Calculated properties

Ti3ZnAl2 [Cmmm]; r2SCAN; formation energy from the elements: -0.4 eV/atom
CuZn5 [#189]; r2SCAN; formation energy from the elements: -0.1 eV/atom
TlCuPO4 [C2/c]; r²SCAN+U; formation energy from the elements: -1.8 eV/atom
MnNiCu2 [#139]; r2SCAN; formation energy from the elements: -0.1 eV/atom
TlCuMnTe2 [I-4m2]; r²SCAN+rVV10; formation energy from the elements: -0.4 eV/atom
BaPd2Al [#59]; r2SCAN; formation energy from the elements: -0.8 eV/atom
Zn4MnTe5 [Cm]; r²SCAN+rVV10; formation energy from the elements: -0.5 eV/atom
BaCa2Pt2 [#139]; r2SCAN; formation energy from the elements: -0.8 eV/atom
Y3ScAl4 [#123]; r2SCAN; formation energy from the elements: -0.4 eV/atom
Cr14MoO24 [P-1]; r²SCAN+U; formation energy from the elements: -2.3 eV/atom
BaAgCu2Cl6 [#2]; r²SCAN+U+rVV10; formation energy from the elements: -1.3 eV/atom
NpO(PO4) [#62]; r2SCAN; formation energy from the elements: -2.9 eV/atom
BaCaCdBr6 [#163]; r²SCAN+rVV10; formation energy from the elements: -1.9 eV/atom
K2NaNpCl6 [#14]; r²SCAN+rVV10; formation energy from the elements: -2.4 eV/atom
NbWMo2 [#123]; r2SCAN; formation energy from the elements: -0.1 eV/atom
Na3Hg2PdO6 [#12]; r2SCAN; formation energy from the elements: -0.9 eV/atom